| crystal | case | method | remark | Arrhenius activation energy of the reaction from the adsorbed state (250 °C) [eV] | log10 of the prefactor of the reaction from the adsorbed state in s⁻¹ (250 °C) | log10 of the rate constant of the reaction from the adsorbed state in s⁻¹ (250 °C) | log10 of the reverse rate constant in s⁻¹ (250 °C) | log10 of the reaction probability per collision (250 °C) |
|---|---|---|---|---|---|---|---|---|
| OH-terminated amorphous SiO2 (4.1 OH nm⁻²) | reaction O-H* + AlMe2(OiPr) → O-AlMe2* + iPrOH (AlMe2(OiPr) = isopropoxodimethylaluminium) at a full inhibitor layer of bis(dimethylamino)dimethylsilane (bound by SiMe2(NMe2)2 + H* → SiC4H12N* + C2H7N; 2.1 per nm²), 1.45 nm² surface unit cell, gas-phase pressure of 10 Pa | transition-state theory on r2SCAN+rVV10 | not checked against measurements; from a constrained structure, not a true saddle; one patch of a glass that a learned potential made; the slab has a lower form; the top may be a constrained point on the way into the layer; with estimated vibrations | 0.71 | 13.1 | 6.2 | 6.3 | -1.5 |
| β-Si3N4(0001) surface with OH and NH densities of 6.0 and 6.0 nm⁻², respectively | reaction OH* + Hacac → acac* + H2O (Hacac = acetylacetone (enol)), 1.50 nm² surface unit cell, gas-phase pressure of 10 Pa | transition-state theory on r2SCAN+rVV10 | this method missed its lab check on sticking probabilities; the slab has a lower form | 2.06 | 11.5 | -8.3 | -3.5 | -18.8 |